Relaxed structures from a DFT study of an ordered monolayer of the phosphonic acid C6H6F9O3P (R-PO(OH)2 → RPO3H* + ½ H2, R = 1H,1H,2H,2H-perfluorohexyl) on bare Ag(111)

They can include metastable forms, forms that only their symmetry keeps from distorting, and reference structures, such as a clean host or a free molecule. Many lattices were held, and may come from another functional. Learned potentials proposed many of the starting structures, and made any amorphous part.

A slab (16 Ag, 6 C, 9 F, 5 H, 3 O and 1 P atoms), relaxed in rev-vdW-DF2 with the first 8 atoms held:
40
Lattice="-5.7651 0 0 0 -4.9927 0 0 0 36" pbc="T T F"
Ag -2.882 -3.328 1
Ag 0 -3.328 1
Ag -4.324 -0.832 1
Ag -1.441 -0.832 1
Ag -4.324 -4.161 3.354
Ag -1.441 -4.161 3.354
Ag -2.883 -1.664 3.354
Ag 0 -1.664 3.354
Ag -5.757 -4.98 5.734
Ag -2.886 -4.981 5.733
Ag -4.33 -2.474 5.718
Ag -1.44 -2.474 5.71
Ag -2.884 -3.307 8.038
Ag -0.003 -3.319 8.018
Ag -4.29 -0.805 8.089
Ag -1.451 -0.813 8.056
O -0.406 -3.106 10.289
O -4.283 -1.311 10.336
O -1.003 -0.679 10.55
H -0.698 -4.705 10.59
P -5.625 -1.788 10.86
H -1.563 -3.277 12.649
C -5.576 -1.968 12.657
H -4.789 -2.713 12.864
H -5.255 -1.015 13.109
C -1.162 -2.426 13.224
H -1.902 -1.612 13.175
F -2.785 -4.426 14.631
F -0.128 -3.935 14.738
C -1.008 -2.864 14.667
F -3.266 -2.317 15.143
C -2.347 -3.318 15.325
F -0.475 -1.846 15.421
C -2.3 -3.667 16.848
F -4.16 -0.206 16.848
F -1.401 -4.674 17.04
C -3.653 -4.123 17.486
F -4.558 -3.122 17.457
F -1.892 -2.565 17.544
F -3.421 -4.457 18.777

A slab (16 Ag, 6 C, 9 F, 5 H, 3 O and 1 P atoms), relaxed in rev-vdW-DF2 with the first 8 atoms held:
40
Lattice="2.8826 4.9927 0 -2.8826 4.9927 0 0 0 36" pbc="T T F"
Ag 0 1.664 1
Ag -1.441 4.161 1
Ag 1.441 4.161 1
Ag 0 6.657 1
Ag 0 3.329 3.354
Ag -1.441 5.825 3.354
Ag 1.441 5.825 3.354
Ag 0 8.321 3.354
Ag -0.002 5.007 5.708
Ag -1.432 7.484 5.693
Ag 1.432 7.491 5.71
Ag 0.002 9.98 5.671
Ag -0.018 1.667 7.973
Ag -1.416 4.138 8.027
Ag 1.43 4.148 8.01
Ag 0.012 6.669 8.098
O -2.371 5.233 9.884
O -0.299 6.734 10.434
P -1.634 6.161 10.87
H -0.715 2.157 11.049
O 0.232 2.409 11.159
H -0.819 4.399 12.226
H 2.365 4.279 12.281
C -1.455 5.276 12.435
C 0.066 9.86 13.011
H -0.909 5.927 13.136
H 2.366 5.763 13.28
F 0.751 7.77 13.931
F 0.97 3.03 14.235
C 0.235 9.018 14.26
C 1.784 3.8 15.037
F -1.747 4.614 15.12
F 1.182 5.017 15.204
F -0.412 6.89 16.289
C -0.993 8.115 16.439
F -0.33 2.182 16.451
C 0.536 2.909 17.193
F -0.213 8.883 17.256
F -0.032 4.093 17.502
F 0.787 2.237 18.339

A slab (16 Ag, 6 C, 9 F, 5 H, 3 O and 1 P atoms), relaxed in rev-vdW-DF2 with the first 8 atoms held:
40
Lattice="-5.7651 0 0 0 -4.9927 0 0 0 36" pbc="T T F"
Ag -2.882 -3.328 1
Ag 0 -3.328 1
Ag -4.324 -0.832 1
Ag -1.441 -0.832 1
Ag -4.324 -4.161 3.354
Ag -1.441 -4.161 3.354
Ag -2.883 -1.664 3.354
Ag 0 -1.664 3.354
Ag -2.89 -4.976 5.731
Ag -0.012 -4.99 5.736
Ag -4.324 -2.469 5.724
Ag -1.448 -2.478 5.7
Ag -5.763 -3.313 8.03
Ag -2.89 -3.341 8.023
Ag -4.365 -0.801 8.088
Ag -1.436 -0.812 8.075
O -2.074 -2.274 9.956
O -3.974 -0.547 10.371
P -3.148 -1.723 10.915
H -3.966 -3.837 10.984
O -4.125 -2.913 11.345
H -1.783 -0.202 12.035
C -2.35 -1.078 12.398
H -0.642 -2.456 12.499
H -3.151 -0.703 13.056
C -1.415 -2.026 13.158
H -1.976 -2.847 13.632
F -5.673 -0.253 13.658
C -0.72 -1.22 14.243
F -4.542 -2.549 14.499
F -1.659 -0.545 14.997
C -5.594 -2.039 15.224
F -0.569 -3.082 15.705
F -4.269 -0.212 15.98
C -5.017 -1.256 16.447
F -3.073 -2.649 16.772
F -0.28 -0.769 17.201
C -4.109 -2.076 17.422
F -4.822 -3.038 18.047
F -3.616 -1.228 18.353

A slab (20 Ag, 6 C, 9 F, 5 H, 3 O and 1 P atoms), relaxed in rev-vdW-DF2 with the first 10 atoms held:
44
Lattice="-7.2064 2.4964 0 0 -4.9927 0 0 0 36" pbc="T T F"
Ag -2.882 -3.328 1
Ag 0 -3.328 1
Ag -4.324 -0.832 1
Ag -1.441 -0.832 1
Ag -5.765 1.664 1
Ag -1.441 -4.161 3.354
Ag -5.765 -1.664 3.354
Ag -2.883 -1.664 3.354
Ag 0 -1.664 3.354
Ag -4.324 0.832 3.354
Ag -4.327 -2.531 5.727
Ag -1.455 -2.532 5.72
Ag -5.768 -0.027 5.719
Ag -2.883 -0.026 5.694
Ag -7.203 2.466 5.714
Ag -4.317 -0.898 8.013
Ag -2.859 -3.38 8.102
Ag -0.019 -3.358 8.08
Ag -1.436 -0.889 8.057
Ag -5.802 1.654 8.072
O -3.651 0.01 10.051
O -5.471 1.825 10.391
H -5.718 -1.554 10.826
O -5.999 -0.586 10.909
P -4.839 0.518 10.883
H -2.884 -2.621 12.069
H -2.129 -4.221 12.242
C -4.281 0.751 12.587
C -2.907 -3.558 12.652
H -4.241 -0.233 13.079
H -5.051 1.346 13.104
F -0.937 -1.575 13.568
F -0.255 -3.679 13.78
C -2.565 -3.218 14.092
C -1.099 -2.73 14.298
F -3.412 -2.223 14.552
F -2.756 0.679 14.905
F -6.193 1.703 15.292
F -5.517 -0.377 15.529
C -0.664 -2.454 15.777
C -6.403 0.546 15.964
F -1.489 -1.515 16.319
F -0.77 -3.608 16.499
F -6.186 0.77 17.277

A slab (20 Ag, 6 C, 9 F, 5 H, 3 O and 1 P atoms), relaxed in rev-vdW-DF2 with the first 10 atoms held:
44
Lattice="-7.2064 2.4964 0 0 -4.9927 0 0 0 36" pbc="T T F"
Ag -2.882 -3.328 1
Ag 0 -3.328 1
Ag -4.324 -0.832 1
Ag -1.441 -0.832 1
Ag -5.765 1.664 1
Ag -1.441 -4.161 3.354
Ag -5.765 -1.664 3.354
Ag -2.883 -1.664 3.354
Ag 0 -1.664 3.354
Ag -4.324 0.832 3.354
Ag -4.327 -2.529 5.707
Ag -1.452 -2.531 5.734
Ag -5.778 -0.03 5.71
Ag -2.884 -0.034 5.717
Ag -0.017 -0.028 5.71
Ag -2.92 -3.345 8.047
Ag -7.187 -0.873 8.097
Ag -4.355 -0.869 8.064
Ag -1.439 -0.876 8.059
Ag -5.78 1.626 8.058
O -3.118 -3.876 10.234
O -1.323 -0.771 10.367
O -0.674 -3.366 10.819
H -0.968 -2.4 10.79
P -1.874 0.553 10.916
H -3.644 -1.358 12.212
H -4.428 0.228 12.37
C -2.273 0.301 12.663
C -3.631 -0.411 12.78
H -1.462 -0.288 13.12
H -2.306 -3.714 13.17
F -5.55 -2.409 13.714
F -6.272 -0.318 13.901
C -3.953 -0.731 14.226
C -5.411 -1.245 14.434
F -3.089 -1.701 14.705
F -3.782 0.383 15.018
F -0.326 -0.669 15.411
F -0.998 -3.585 15.67
C -5.849 -1.515 15.912
C -0.113 -4.514 16.095
F -5.027 -2.456 16.456
F -5.741 -0.36 16.632
F -0.329 -4.748 17.407

A slab (20 Ag, 6 C, 9 F, 5 H, 3 O and 1 P atoms), relaxed in rev-vdW-DF2 with the first 10 atoms held:
44
Lattice="-7.2064 2.4964 0 0 -4.9927 0 0 0 36" pbc="T T F"
Ag -2.882 -3.328 1
Ag 0 -3.328 1
Ag -4.324 -0.832 1
Ag -1.441 -0.832 1
Ag -5.765 1.664 1
Ag -1.441 -4.161 3.354
Ag -5.765 -1.664 3.354
Ag -2.883 -1.664 3.354
Ag 0 -1.664 3.354
Ag -4.324 0.832 3.354
Ag -4.323 -2.53 5.705
Ag -1.439 -2.528 5.729
Ag -5.777 -0.033 5.705
Ag -2.882 -0.027 5.712
Ag -0.009 -0.023 5.732
Ag -2.927 -3.373 8.072
Ag -7.18 -0.881 8.083
Ag -4.332 -0.88 8.052
Ag -1.45 -0.857 8.055
Ag -5.758 1.62 8.063
O -7.152 -0.404 10.315
O -1.808 -1.075 10.373
O -2.422 -3.499 10.588
H -2.128 0.523 10.632
P -1.263 -2.41 10.894
C -1.044 -2.276 12.693
H -0.069 -1.774 12.794
F -3.945 -2.9 12.942
H -2.518 -0.658 12.866
H -0.904 -3.286 13.11
C -2.099 -1.474 13.477
C -3.246 -2.324 13.981
F -4.773 -0.513 14.071
F -6.222 -2.811 14.402
H -1.63 -1.018 14.363
F -2.757 -3.363 14.76
C -4.265 -1.521 14.851
C -5.472 -2.314 15.438
F -7.015 -0.474 15.666
F -3.582 -0.966 15.902
F -5.011 1.642 16.194
C -6.46 -1.506 16.344
F -0.249 -4.838 16.731
F -5.848 -1.03 17.446

A slab (20 Ag, 6 C, 9 F, 5 H, 3 O and 1 P atoms), relaxed in rev-vdW-DF2 with the first 10 atoms held:
44
Lattice="-7.2064 2.4964 0 0 -4.9927 0 0 0 36" pbc="T T F"
Ag -2.882 -3.328 1
Ag 0 -3.328 1
Ag -4.324 -0.832 1
Ag -1.441 -0.832 1
Ag -5.765 1.664 1
Ag -1.441 -4.161 3.354
Ag -5.765 -1.664 3.354
Ag -2.883 -1.664 3.354
Ag 0 -1.664 3.354
Ag -4.324 0.832 3.354
Ag -4.324 -2.528 5.709
Ag -1.45 -2.534 5.731
Ag -5.775 -0.031 5.712
Ag -2.883 -0.037 5.716
Ag -0.014 -0.031 5.709
Ag -2.914 -3.348 8.045
Ag -7.185 -0.881 8.096
Ag -4.352 -0.871 8.071
Ag -1.432 -0.887 8.055
Ag -5.776 1.623 8.059
O -3.161 1.025 10.212
O -1.348 -0.84 10.366
O -0.734 -3.432 10.846
H -1.029 -2.466 10.8
P -1.921 0.474 10.915
H -3.716 -1.441 12.14
H -4.5 0.135 12.375
C -3.699 -0.521 12.749
C -2.343 0.199 12.653
H -1.534 -0.394 13.109
H -2.382 -3.825 13.175
F -5.57 -2.61 13.661
F -6.334 -0.537 13.854
C -4.006 -0.906 14.183
C -5.455 -1.446 14.385
F -3.128 -1.891 14.608
F -3.833 0.17 15.023
F -0.334 -0.908 15.324
F -1.049 -3.849 15.651
C -5.891 -1.725 15.861
C -0.139 -4.77 16.04
F -5.038 -2.632 16.414
F -5.829 -0.564 16.578
F -0.337 -0.056 17.347

A slab (24 Ag, 6 C, 9 F, 5 H, 3 O and 1 P atoms), relaxed in rev-vdW-DF2 with the first 12 atoms held:
48
Lattice="-8.6477 0 0 0 -4.9927 0 0 0 36" pbc="T T F"
Ag -5.765 -3.328 1
Ag -2.882 -3.328 1
Ag 0 -3.328 1
Ag -7.206 -0.832 1
Ag -4.324 -0.832 1
Ag -1.441 -0.832 1
Ag -7.206 -4.161 3.354
Ag -4.324 -4.161 3.354
Ag -1.441 -4.161 3.354
Ag -5.765 -1.664 3.354
Ag -2.883 -1.664 3.354
Ag 0 -1.664 3.354
Ag -5.769 -4.986 5.726
Ag -7.205 -2.493 5.721
Ag -4.331 -2.493 5.726
Ag -1.435 -2.493 5.705
Ag -2.886 -0.009 5.731
Ag -0.019 -0.006 5.731
Ag -2.861 -3.368 7.993
Ag -8.62 -3.355 8.074
Ag -5.789 -3.306 8.098
Ag -1.423 -0.852 8.111
Ag -7.23 -0.836 8.084
Ag -4.373 -0.795 8.052
O -2.368 -2.404 10.031
O -4.249 -0.686 10.48
H -4.482 -4.111 10.681
O -4.763 -3.132 10.654
P -3.614 -2.026 10.833
F -0.833 -0.108 11.564
F -0.438 -2.165 12.296
F -7.051 -4.172 12.398
C -3.214 -2.107 12.601
C -0.914 -0.933 12.67
H -2.736 -3.084 12.765
F -6.585 -1.298 12.872
H -2.797 -0.016 13.022
H -4.175 -2.112 13.136
C -2.344 -1 13.195
C -7.117 -0.135 13.36
C -8.601 -0.378 13.765
F -4.961 -4.386 14.032
F -0.477 -4.186 14.224
H -2.303 -1.146 14.286
C -6.191 -4.672 14.539
F -8.603 -1.269 14.814
F -6.663 -3.565 15.147
F -6.04 -0.657 15.459

A slab (24 Ag, 6 C, 9 F, 5 H, 3 O and 1 P atoms), relaxed in rev-vdW-DF2 with the first 12 atoms held:
48
Lattice="-8.6477 0 0 0 -4.9927 0 0 0 36" pbc="T T F"
Ag -5.765 -3.328 1
Ag -2.882 -3.328 1
Ag 0 -3.328 1
Ag -7.206 -0.832 1
Ag -4.324 -0.832 1
Ag -1.441 -0.832 1
Ag -7.206 -4.161 3.354
Ag -4.324 -4.161 3.354
Ag -1.441 -4.161 3.354
Ag -5.765 -1.664 3.354
Ag -2.883 -1.664 3.354
Ag 0 -1.664 3.354
Ag -8.641 -4.989 5.719
Ag -5.763 -4.99 5.737
Ag -2.885 -4.99 5.711
Ag -7.203 -2.49 5.728
Ag -4.33 -2.491 5.742
Ag -1.447 -2.492 5.711
Ag -5.782 -3.303 8.051
Ag -2.858 -3.335 8.072
Ag -0.028 -3.33 8.067
Ag -7.24 -0.821 8.08
Ag -4.284 -0.843 8.052
Ag -1.426 -0.844 8.077
O -4.198 -0.298 10.253
O -6.018 -3.441 10.372
O -6.678 -0.869 10.635
H -6.388 -1.84 10.67
P -5.489 -4.789 10.876
H -3.718 -3.181 12.367
F -2.464 -0.51 12.572
C -5.312 -4.683 12.676
H -6.244 -4.229 13.039
H -5.285 -0.713 13.086
C -4.099 -3.856 13.152
F -1.357 -3.017 13.323
C -2.957 -4.745 13.608
F -8.577 -0.31 13.552
H -4.382 -3.23 14.013
C -1.773 -3.951 14.237
F -3.411 -0.642 14.574
C -0.518 -4.773 14.666
F -7.593 -2.941 14.672
F -2.25 -3.301 15.346
C -8.055 -3.972 15.424
F -0.897 -0.793 15.499
F -7.016 -4.812 15.666
F -8.497 -3.491 16.601

A slab (24 Ag, 6 C, 9 F, 5 H, 3 O and 1 P atoms), relaxed in rev-vdW-DF2 with the first 12 atoms held:
48
Lattice="-8.6477 0 0 0 -4.9927 0 0 0 36" pbc="T T F"
Ag -5.765 -3.328 1
Ag -2.882 -3.328 1
Ag 0 -3.328 1
Ag -7.206 -0.832 1
Ag -4.324 -0.832 1
Ag -1.441 -0.832 1
Ag -7.206 -4.161 3.354
Ag -4.324 -4.161 3.354
Ag -1.441 -4.161 3.354
Ag -5.765 -1.664 3.354
Ag -2.883 -1.664 3.354
Ag 0 -1.664 3.354
Ag -5.773 -4.982 5.726
Ag -7.207 -2.489 5.716
Ag -4.322 -2.506 5.729
Ag -1.459 -2.504 5.731
Ag -2.889 -0.005 5.734
Ag -0.011 -0.001 5.707
Ag -4.316 -0.8 8.012
Ag -2.838 -3.357 8.095
Ag -8.638 -3.337 8.078
Ag -5.798 -3.329 8.082
Ag -1.418 -0.855 8.085
Ag -7.246 -0.816 8.064
O -5.119 -1.774 9.963
O -3.341 -3.61 10.404
P -4.003 -2.314 10.882
H -3.12 -0.247 10.902
O -2.863 -1.212 11.048
H -6.063 -4.207 11.749
H -6.821 -2.6 11.812
C -6.13 -3.277 12.34
C -4.76 -2.602 12.502
F -8.36 -0.038 12.692
H -4.868 -1.632 13.012
H -4.071 -3.216 13.1
F -0.281 -2.927 13.118
C -8.239 -4.01 13.604
C -6.731 -3.625 13.689
F -2.305 -0.088 13.791
F -6.057 -4.695 14.261
F -6.607 -2.568 14.558
C -1.84 -4.455 14.901
C -0.276 -4.468 14.936
F -2.315 -3.187 14.914
F -8.533 -0.749 15.22
F -8.546 -3.656 15.966
F -2.313 -0.105 15.988
